Simulation summary

compound, symmetry, case, functional, remark, result
GdPd2In, Fm-3m, "Ca substituting for Gd, 1 in 8", r²SCAN, -, substitution energy 0.4 eV
InTlCo3O8, Cm, -, r²SCAN, -, "Poisson's ratio (Voigt–Reuss–Hill average) 0.361; speed of sound (longitudinal, polycrystalline) 5.822 km s⁻¹; transverse wave speed c_T in a polycrystalline solid 2.713 km s⁻¹; Debye temperature Θ_D from the average sound velocity 413.2 K"
CaBa5, Amm2, "(010)-oriented surface, 8.5 Å slab", r²SCAN, "doubtful: the cells may differ in a second way, such as a distortion that only some of them made, so their differences needn't come from the stated change", surface energy 0.4 J/m^2
PtYMg5, Cmcm, "copper-for-platinum substitution, 1 in every 6 substituted", MACE-MPA-0 (machine-learned potential), -, substitution energy 2.1 eV
VB2F8, C2/m, "O substituting for F (site 3 of 3), 12.5% O", r²SCAN, -, calculated maximum bandgap in the neighbourhood of the Fermi energy 2.096 eV; calculated energy of the lowest unoccupied state relative to the highest occupied state 1.464 eV
Hg2Ba, Imma, "gallium-for-mercury substitution, 1 in every 16 substituted", r²SCAN, -, a-axis lattice constant 5.158 angstrom; b-axis lattice constant 8.187 angstrom; c-axis length 8.872 angstrom; mean dopant–neighbour distance over the 10 closest atoms 3.362 angstrom; ΔV_atom/V_atom -0.856 %
AlIr4, I4/m, "(101)-oriented surface, 9.7 Å slab", optPBE-vdW, -, workfunction 5.1 eV
TiZrSe2Te2, -, "neutral titanium-on-tellurium antisite in a sheet, 36-atom simulation cell, with respect to the elemental phases", PET-MAD-S 1.6 (machine-learned potential), -, E_form 2.1 eV
Al2CdTe4, P-42m, "neutral aluminum-on-cadmium antisite, 28-atom simulation cell, with respect to the elemental phases", HSE, doubtful: it includes the strain energy of another functional's geometry, E_form 1.4 eV
Ru2SrBaO6, Imm2, -, LDA, doubtful: it includes the strain energy of another functional's geometry, enthalpy of mixing ΔH_mix from the Imma end members SrRuO3 and BaRuO3 9.942 meV per atom
Zn5Mg2O7, Imm2, "copper-for-zinc substitution (site 1 of 3), 1 in every 10 substituted", GGA-PBEsol, -, substitution energy 2.6 eV
ZnY3, Cmmm, -, HSE, -, "density of electronic states g(E) within roughly 0.4 eV on either side of the Fermi level 0.995 states/eV per atom; Hill shear modulus 30.33 GPa; E_Hill 74.70 GPa; Poisson's ratio (Voigt–Reuss–Hill average) 0.231; speed of sound (longitudinal, polycrystalline) 4.257 km s⁻¹; transverse wave speed c_T in a polycrystalline solid 2.517 km s⁻¹"
Y4CaSrO8, Amm2, -, SevenNet-0 (machine-learned potential), -, formation enthalpy -3.3 eV/atom
SnHf2S5Se, Cm, -, PET-MAD-S 1.6+D3(BJ) (machine-learned potential), -, volume 23 Å³ per atom
Mg4Nb4FeRu3Ni4, P-43m, -, r²SCAN, -, calculated E_gap 0.0 eV
pseudowollastonite-type SrSiO3, -, "silver-for-strontium substitution (site 2 of 2), 1 in every 6 substituted", r²SCAN, -, substitution energy 8.4 eV